First-principles data

We ran optB88-vdW on neutral interstitial O in CGe<sub>3</sub>Si<sub>4</sub> in P-43m (32-site supercell) and found that its density of states within about 0.4 eV of the Fermi energy is 0.059 states/eV per atom.
When LuO<sub>6</sub>ScY<sub>2</sub> in R3 is calculated with DFT-PBE, the cell length a is 5.655 Å and the lattice parameter c is 14.78 Å.
When the ε-FeSi(001) surface (11.2 Å thick film) is calculated with SCAN (remark: doubtful: it includes the strain energy of another functional's geometry), the surface energy per unit area is 2.85 J m-2.
When a N-on-O substitution in CuO in P4<sub>2</sub>/mmc (6.25% N-doped) is calculated with DFT-PBE, the cell length a is 2.949 Å, the lattice parameter c is 5.151 Å, the ⟨d⟩ from the doped site to its 4 NNs is 1.917 Å and the volumetric strain based on volume per atom is -0.414 %.
When O<sub>8</sub>SiSn<sub>2</sub>Ti in P3m1 is calculated with DFT-PBE, the calculated VBM–CBM gap is 2.91 eV.
We ran revPBE on the Ag<sub>2</sub>LaMg(110) surface in Fm-3m (5.0 Å thick film) (remark: doubtful: it includes the strain energy of another functional's geometry) and found that its surface energy per unit area is 0.62 J m-2.
We ran PET-OMat-S (machine-learned potential) on a neutral Mo-on-Se antisite (next to 3 Mo) in MoNbSe<sub>4</sub> in P-6m2 (24-atom cell, μ<sub>i</sub> = μ<sub>i</sub>(pure element)) (remark: doubtful: it includes the strain energy of another functional's geometry) and found that its formation enthalpy is 4.22 eV.
When a neutral Ti-on-Zr antisite in ordered Hf<sub>0.5</sub>Zr<sub>0.25</sub>Ti<sub>0.25</sub>N in C2/m (32-site supercell) is calculated with DFT (r2SCAN), the density of states within about 0.4 eV of the Fermi energy is 0.380 states/eV per atom.
We ran hybrid DFT (HSE06) on a S-on-O substitution (site 1 of 9) in rhombohedral Ca<sub>3</sub>O<sub>5</sub>Si (1 in every 15 substituted) and found that its calculated maximum gap around the Fermi energy is 5.208 eV and its calculated energy of the lowest unoccupied state relative to the highest occupied state is 5.208 eV.
We ran vdW-DF-cx on the ordered Hf<sub>0.5</sub>Zr<sub>0.5</sub>O<sub>2</sub>(110) surface in I4<sub>1</sub>/a (5.4 Å thick film) and found that its VBM depth below vacuum is 5.17 eV.
We ran DFT (LDA) on the wurtzite AsGa(10-10) surface (10.3 Å thick film) and found that its VBM depth below vacuum is 5.09 eV. Measurements on AsGa (F-43m) find an ionisation energy of 5.5 eV (photoemission threshold).
We ran rSCAN on a neutral Zr-on-Sn antisite in Se<sub>4</sub>SnZr in Imma (24-atom cell, μ<sub>i</sub> = μ<sub>i</sub>(pure element)) (remark: doubtful: it includes the strain energy of another functional's geometry) and found that its formation enthalpy is -3.65 eV.
When HfZrGe2O8 in I-4 is calculated with TPSS (remark: doubtful: it includes the strain energy of another functional's geometry), the formation energy is -2.67 eV atom⁻¹.
We ran DFT-PBE on the A-type La<sub>2</sub>O<sub>3</sub>(0001) surface (18.6 Å thick film) and found that its calculated direct band gap is 3.978 eV. In experiments on La2O3 (C-form, Ia-3), the optical gap is 5.6 eV (film, onset of strong absorption, UV absorption edge).
When the (100) surface of Sc5AlN6 in C2/m (20.1 Å film) is calculated with DFT (LDA) (remark: doubtful: it includes the strain energy of another functional's geometry), the surface energy per unit area is 1.45 J m-2.
When the N<sub>5</sub>Sc<sub>4</sub>Y(100) surface in C2/m (18.8 Å thick film) is calculated with PET-OMat-S (machine-learned potential), the surface energy per unit area is 2.68 J m-2.